First-principles data

r2SCAN meta-GGA run on HfV6P4 [P-6m2] finished: incompressibility = 184 GPa
r2SCAN+U run on NiGaTeO6 [P-31c] finished: incompressibility = 154 GPa